First-principles data

At the r²SCAN level, Si2BP (I-42d) shows a r2SCAN Boltzmann-transport lattice thermal conductivity κl along the best-conducting direction at 300 K of 164.60 W/(m K).

According to r²SCAN+rVV10, delafossite LaCuO2 (R-3m) has a theoretical density of 5.43 g/cm3, a signed distance to the hull of all other phases (positive above) of 56 meV per atom and an E_coh of 6.02 eV/atom.

At the r²SCAN level, Li2TiSiO5 (P4/nmm) shows an E_f of -2.95 eV/atom.

According to r²SCANh, Bi2MgSnO6 (R3) has a high-frequency dielectric constant of 4.83, a wavenumber of the lowest optical phonon at the Γ point of 78 cm^-1 and a maximum phonon frequency ω_max at Γ (with NAC) of 675 cm^-1.

According to r²SCAN+U, La3MoO6 (R-3) has a modulus of rigidity of 39 GPa and a modulus of elasticity in tension of 105 GPa.

At the r²SCAN level, GdCuSi2 (Cmcm) shows an atomic volume of 17.1 Å3/atom.

At the Boltzmann equation in r²SCAN level, half-Heusler LiGaSi shows a r2SCAN BTE coherent share of κ_lat at 300 K of 1.38 %, a κL,max/κL,min at 300 K (r2SCAN, BTE) of 1.00, a κ_lat along the lowest-conductivity axis (T = 300 K, BTE, r²SCAN) of 11.38 W/(m K), an average relative linewidth ⟨Γ/ω⟩ at 300 K from the r2SCAN phonon Boltzmann equation of 1.39 % and a direction-averaged lattice contribution to the thermal conductivity at 300 K from Boltzmann transport theory at the r2SCAN level of 11.38 W/(m K).

At the r²SCAN level, Mn3C (Pnma) (remark: the magnetic order is undecided) shows a net magnetization of 0.67 Bohr magnetons per atom.

According to r²SCAN, antiperovskite K3OI has a net magnetization of 0.00 Bohr magnetons per atom.

At the r²SCAN level, HfTi2O (C2/c) shows an atomic volume of 14.8 Å3/atom.

At the r²SCAN level, RbDyO2 (R-3m) shows a modulus of rigidity of 53 GPa and a modulus of elasticity in tension of 133 GPa.

At the Boltzmann equation in PET-MAD, on a structure that the potential relaxed and DFT didn't level, CdZnS2 (R3m) (temperature: 300) shows a coherence fraction κC/κL at 300 K (MLIP, BTE) of 1.00 %, a four-phonon scattering fraction for heat-carrying phonons at 300 K (BTE, MLIP) of 23.0 %, a cutoff MFP giving half of the total lattice thermal conductivity at 300 K by the BTE with a machine-learned force field of 96.1 nm, a lattice thermal conductivity along the a axis at 300 K from the Boltzmann transport equation with a machine learning interatomic potential of 9.43 W/(m K), a lattice thermal conductivity κb at 300 K from BTE calculations with an ML potential of 9.43 W/(m K) and a κL,c(300 K) from MLIP + phonon BTE of 8.87 W/(m K).

At the Boltzmann equation in r²SCAN, with Sr's mass set to 300 level, SrAl2S4 (Cccm) (temperature: 300, grain: 20, mass of: Sr, mass: 300.0) shows an average lattice thermal conductivity at 300 K for a grain size of 20 nm (BTE, r2SCAN, atomic mass of one element modified) of 2.04 W/(m K).

According to r²SCAN+rVV10, MgCdZn2Se4 (I-42m) has an atomic volume of 24.7 Å3/atom.

At the r²SCAN+rVV10 level, a (111)-oriented Y2GaS surface (Cmcm) shows an E_vac − EF of 3.29 eV.

According to r²SCAN+U+rVV10, GaVSe2O8 (P2_1/c) has a theoretical density of 4.44 g/cm3 and a signed distance to the hull of all other phases (positive above) of 6 meV per atom.